Task: estimate the r²SCAN ΔSCF on r²SCAN+rVV10 geometries result for a Si atom (in Cl2Si; bonded to 2 Cl, and to O and Si of the surface) of reacted SiCl2 (turned into Cl2HOSi (with OH from the slab, on Si)) on α-cristobalite SiO2(101) with 4.9 single silanols per nm² (coverage 0.61 per nm²) (remark: its lab check passed, but had no case like this; other products may be lower).
Answer: Si 2p3/2 XPS peak position on a binding-energy scale zeroed at the adsorbate-free surface's vacuum level and calibrated with one measured line 108.13 eV, XPS chemical shift of Si 2p3/2 from the substrate component -0.51 eV, initial-state contribution to the Si 2p3/2 core-level shift relative to the substrate peak 0.06 eV and ΔBE_final(Si 2p3/2) vs. substrate peak -0.57 eV

Q: What does HSE06 ΔSCF on r²SCAN+rVV10 geometries give for a surface Si atom (bonded to 3 Si, and to Ga of the adsorbate; 0.2 Å below the adsorbate-free surface's top heavy atom) beside reacted GaMe3 (split into C2H6Ga (on Si) and CH3 (on Si)) on clean Si(100)-p(2×2) surface with asymmetric dimers (0.85 nm⁻² coverage) (remark: its lab check passed, but had no case like this; other products may be lower)?
A: The Si 2p3/2 XPS peak position on a binding-energy scale zeroed at the adsorbate-free surface's vacuum level and calibrated with one measured line is 104.23 eV and the XPS chemical shift of Si 2p3/2 from the substrate component is -0.06 eV.

Q: What does PBEsol ΔSCF on r²SCAN+rVV10 geometries give for a surface Si atom (bonded to 4 Ni and Si, and to N of the adsorbate; 0.1 Å above the adsorbate-free surface's top heavy atom) beside adsorbed atomic N on clean NiSi(010) (Pnma setting, b the shortest axis) (0.89 nm⁻² coverage) (remark: its lab check passed, but had no case like this; the thin slab distorts; the surface is metastable, as it has a lower form)?
A: The Si 2p3/2 binding energy (referenced to the Fermi level, calibrated to one measured line) is 99.81 eV and the XPS chemical shift of Si 2p3/2 from the substrate component is 0.05 eV.

Task: estimate the PBEsol ΔSCF on r²SCAN+rVV10 geometries result for a surface Si atom (bonded to 3 Co and 3 Si, and to S of the adsorbate; level with the adsorbate-free surface's top heavy atom) beside reacted SF4 (split into FS (on Co and Si) and 3 × F (on Si)) on CoSi<sub>2</sub>(111) (bare, Si-Co-Si termination) (0.91 nm⁻² coverage) (remark: its lab check passed, but had no case like this; other products may be lower).
Answer: Si 2p3/2 binding energy (referenced to the Fermi level, calibrated to one measured line) 99.54 eV and XPS chemical shift of Si 2p3/2 from the substrate component -0.03 eV